Within r2SCAN+rVV10, the band of the torsion of OH bonded to Ga (one mode per cell) at the reacting site after the step O-H* + SiMe3(NMe2) → O-SiMe3* + HNMe2 on GaAs(110) fully covered with Ga–OH and As–H groups (one adsorbate per top-layer Ga or As) (in-plane cell area of 1.4 nm²) (remark: not checked against measurements; the product may have lower forms) is found to have an IR intensity per cell with the field normal to the surface of 12 km/mol.
Within PBEsol at r2SCAN's lattice, the silicon-beryllium pair (SiAl–BeAl) in AlAs (defect charge 0, Cs point symmetry) is found to have a mean Be–As distance over 4 neighbors of the defect Be atom in a 64-site cell with one k-point of 2.295 angstrom and a mean Si–As distance over 4 neighbors of the defect Si atom in a 64-site cell with one k-point of 2.406 angstrom.
An ordered monolayer of the amine C18H39N (R-NH2 → RNH2*, R = octadecyl) on bare Rh(111) (4.02 molecules per nm², 1 per cell) was studied in rev-vdW-DF2 (remark: this kind of calculation missed its lab check), where its monolayer thickness d between the uppermost atoms of the uncoated substrate and of the molecules, neglecting H equals 17.8 angstrom.
the reaction Ir(EtCp)(chd)* → Ir(chd)* + (EtCp)* on Ir(211) precovered with 5.5 H per nm² (1.82 nm² cell, chd: 1,3-cyclohexadiene) was studied in harmonic transition-state theory on rev-vdW-DF2 (remark: this method missed its lab check on clean surfaces' barriers; an adsorbate's ring lies on the surface, and has nearly left its metal; may be too fast, as any rise to the separated fragments isn't counted), where its log10 of the forward rate constant in s⁻¹ at 200 °C equals 11.4, its log10 of the forward rate constant in s⁻¹ at 300 °C equals 11.8 and its log10 of the forward rate constant in s⁻¹ at 400 °C equals 12.0.
HfO2 (orthorhombic, Pbcn, non-polar) with 3.12% of the O sites left vacant without charge compensation (lattice-matched to the (001) plane of the polar phase at -2% biaxial strain, in its own lowest-energy orientation, Hf32O62 supercell) was studied in HSE06 on r2SCAN+rVV10 geometries (remark: not checked against measurements), where its energy relative to the polar orthorhombic Pca2_1 film equals -17.5 meV per formula unit.
Within PBEsol on r2SCAN geometries, one impact of a neutral 25 eV Ar atom on Cl-exchanged β-Si3N4(0001) (6.0 NH2 and 6.0 NH per nm², 6.0 NH2→Cl exchanges per nm²) (θi = 0°, b = 0.08 Å from H at +0.7 Å and 0.49 Å from N at −0.1 Å relative to the top, T_slab = 0 K) (remark: not checked against measurements; one trajectory, not a mean) is found to have a net impact-induced energy change after slab relaxation, counting departed species at rest and taking the unimpacted slab plus free projectile as zero of 1.84 eV.
Al(N(CH3)2)3 + CH3SH → Al(N(CH3)2)2(CH3S) + HN(CH3)2 (gas phase) was studied in transition-state theory with Eckart tunneling on PBE0-D3(BJ)//ωB97X-D3(BJ) (remark: the same calculation in ωB97M-V missed its lab check on rates; overstated, as the saddle lies below the reactants), where its log10(k∞/cm³ molecule⁻¹ s⁻¹) at 100 °C equals -10.3, its log10(k∞/cm³ molecule⁻¹ s⁻¹) at 200 °C equals -11.1, its log10(k∞/cm³ molecule⁻¹ s⁻¹) at 300 °C equals -11.7 and its log10(k∞/cm³ molecule⁻¹ s⁻¹) at 400 °C equals -12.0.
Within RPBE//r2SCAN+rVV10, the reaction SiH3* → SiH2* + H* (further dissociation; following SiH3(NiPr2) → SiH3* + NiPr2*; the grafted Si is bonded to no atom of the surface) on bare TiN(100) (1.16 nm² cell) (remark: not checked against measurements) is found to have an activation energy of 1.24 eV and a reverse barrier of 0.52 eV.
The band of the bend of OH bonded to Si (mixed with the Si-O stretch of OH bonded to Si; motion of the slab's own bonds; the higher in wavenumber of 2 such; one mode per cell) at the reacting site after the step O-HfCl3* + iPrOH → O-HfCl2(OiPr)* + HCl (earlier: HfCl4 binds at O-H and loses Cl as HCl) on OH-terminated α-cristobalite SiO2(101) with 4.9 single Si-OH groups per nm² (in-plane cell area of 1.6 nm²) was studied in DFT-PBEsol (remark: not checked against measurements; another conformer than in r2SCAN+rVV10; the product may have lower forms), where its IR intensity per cell with the field normal to the surface equals 0.0 km/mol.
The reaction GaCH3(g) + NH2* → NH(GaH(CH3))* (insertion in a surface bond) at a surface In atom on InN(0001) with co-adsorbed H on surrounding sites (θ(H) = 3/4, H adsorbed on a neighbouring In atom, in-plane cell area 1.30 nm²) was studied in rev-vdW-DF2//r2SCAN+rVV10 (remark: not checked against measurements; its electronic state is in doubt; the path was followed in a higher electronic state; the surface has already gained unpaired spins; the surface rearranged as it relaxed), where its adsorption energy before reaction, E(adsorbed) − E(separated) equals -2.24 eV.
gaseous SiF(OH)2 (name: fluorodihydroxosilicon) was studied in binary-encounter-Bethe (BEB) theory on Hartree-Fock orbitals with an ωB97M-V threshold (remark: this method missed its lab check), where its maximum total electron ionization cross section σ_max equals 6.77 Å².
The recoil ejection of HfCl from the surface of reconstructed clean monoclinic HfO2(001) in which each replaced O then gave way to 2 Cl, at 2.8 per nm² (kick along the outward surface normal applied to HfCl as a unit, bridging ligands included, 5 Hf-O, 1 Hf-Cl and 1 Cl-Hf surface bonds, Hf 3.62 Å beneath the topmost atom, 1.06 nm² supercell, T = 0 K) was studied in HSE06 on r2SCAN geometries (remark: not checked against measurements), where its frozen-fragment dissociation energy for loss of neutral HfCl equals 20.77 eV.
wurtzite ZnO with Na on 4.17% of the cation sites and Y on 4.17% of the cation sites (stress-free, one quasi-random Zn44Na2Y2O48 cell, uniform polarization reversal through the layered hexagonal structure) was studied in DFT-r2SCAN (remark: the same calculation in r2SCAN+rVV10 missed its lab check; real films switch at far lower fields), where its intrinsic coercive field from the maximum slope of the switching path, forward equals 16.0 MV/cm and its Ec (intrinsic, max. path slope, backward) equals 15.6 MV/cm.
The nickel-indium pair (Ni_i–In_Si) in Si (charge +1, atom: Si with 1 Ni at 2.32 Å, 3 Si at 2.33 to 2.36 Å and 1 In at 2.73 Å, 2.3 Å from the defect) was studied in r2SCAN ΔSCF (remark: such values missed their lab check; one k-point can split like atoms by about 0.3 eV; the frozen core may make Si's shifts 10 to 20% too large), where its initial-state term of ΔEB(Si 2p) (defective minus perfect crystal) equals 0.37 eV.
Al(C2H5)2I* → Al(C2H5)2* + I* on Al/Cu-terminated θ-CuAl2(101) was studied in optB88-vdW//rev-vdW-DF2 (remark: this method puts whole depositions too far uphill; a bond is so stretched that an adsorbate may be little more than its pieces), where its reaction energy with each species adsorbed separately equals 0.10 eV.
Within DFT (LDA), HfO2 (polar orthorhombic Pca2₁) doped with Pr on 6.25% of the cation sublattice and charge-balanced by vacancies on 1.56% of O sites (zero stress, single Hf30Pr2O63 SQS, homogeneous polarization switching via the tetragonal phase) (remark: the same calculation in r2SCAN+rVV10 missed its lab check; the tetragonal structure is distorted; real films switch at far lower fields) is found to have an intrinsic coercive field from the maximum slope of the switching path, forward of 20.3 MV/cm and an Ec (intrinsic, max. path slope, backward) of 15.5 MV/cm.